Simulation summary

- UZnKN$_{3}$ (P2$_{1}$/m, No. 11): r2SCAN meta-GGA average net Bader charge per K atom 0.82 e, average net Bader charge per Zn atom 1.01 e, average net Bader charge per U atom 2.50 e, average net Bader charge per N atom -1.44 e
- NbRaCsS$_{4}$ (P2$_{1}$/m, No. 11): r²SCAN+rVV10 average net Bader charge per Cs atom 0.84 e, average net Bader charge per Ra atom 1.54 e, average net Bader charge per Nb atom 1.89 e, average net Bader charge per S atom -1.07 e